With optB88-vdW//rev-vdW-DF2, we obtain for HCOO adsorbed on Mo(110) precovered with 2.3 (Cp) per nm² (1.75 nm² cell) (remark: the same calculation in rev-vdW-DF2 missed its lab check on clean surfaces; the clean surface's cell may differ in width) a coverage-induced change in adsorption energy from the clean surface (positive if weaker) of -0.11 eV.

With r²SCAN+rVV10, we obtain for a neutral Al atom on Ga's site in clean GaN(0001)-2×2 with Ga adatoms, strained by −3.0% in its plane (surface cell area 0.99 nm²) a mean length of the Al atom's bonds to the host (in an adatom's place) of 2.45 Å, a mean length of the Al atom's bonds to the host (in the top atomic layer (a site that bears an adatom)) of 2.02 Å, a mean length of the Al atom's bonds to the host (in the top atomic layer (a threefold site)) of 1.81 Å, a mean Al–host bond length with Al two atomic layers below the topmost layer of 1.85 Å and a mean length of the Al atom's bonds to the host (in the fifth atomic layer) of 1.86 Å.

With TASK, we obtain for Zr₂Al (#140) (remark: not checked against measurements) a product of bulk resistivity and electron mean free path for current along a, with constant mean free path of 16.6 ×10⁻¹⁶ Ω m², a ρ₀λ product along c (constant mean free path approximation) of 10.2 ×10⁻¹⁶ Ω m² and an orientation-averaged ρ₀λ figure of merit in the constant-mean-free-path approximation of 13.7 ×10⁻¹⁶ Ω m².

With DFT-LDA, we obtain for Hf₀.₅Zr₀.₅O₂, polar orthorhombic phase (Pca21) ((011) film, +3% biaxial strain, Hf₁₆Zr₁₆O₆₄ SQS cell, single domain, axis 1 = long axis, axis 3 ∥ P (fluorite reference)) (remark: not checked against measurements) an effective thin-film piezoelectric coefficient d33,f (substrate-clamped, along the surface normal) of -3.38 pm/V.

Calculations on vacancy-mediated Cu diffusion in TaC (#225) (at a C lattice site with a paired C vacancy, rich limits bounded by the pure elements or by spontaneously forming vacancies, no competing compounds included) with RPBE on r²SCAN geometries (remark: the same calculation in r2SCAN missed its lab check; diffusion in real samples may be far faster) yield an activation energy for diffusion including vacancy formation in the tantalum-rich limit of 2.57 eV and an activation energy for diffusion including vacancy formation in the carbon-rich limit of 2.99 eV.

With r²SCAN-D4//ωB97X-D3(BJ), we obtain for loss of a neutral Pd atom on electron ionization of gaseous Pd(OH) to leave OH⁺ and 2 free electrons (remark: not checked against measurements) a 0 K thermochemical limit for the reaction of 15.60 eV.

With ωB97X-D3(BJ), we obtain for gaseous InMe2Br⁻ (doublet, anion of: bromodimethylindium) a q_Hirshfeld(In) of 0.14 e, a charge per CH3 ligand (Hirshfeld) of -0.33 e, a q_Hirshfeld(Br) of -0.48 e, an In Hirshfeld spin population of 0.71, a spin population (Hirshfeld) of each Me ligand of 0.12 and a Br Hirshfeld spin population of 0.06.

Calculations on a superlattice of alternating rutile TiO₂ and ZrO₂ layers in the (001) orientation (2 and 1 cation planes in turn, stress-free, space group Cmcm, the ideal rutile cell's axes a ≤ b) with DFT-LDA (remark: not checked against measurements; the rutile cell can't hold a distortion that may lower it) yield a lattice constant a of 4.638 Å, a unit cell parameter b of 4.638 Å, a unit cell parameter c of 3.024 Å and a V_cell/Z of 32.52 Å^3.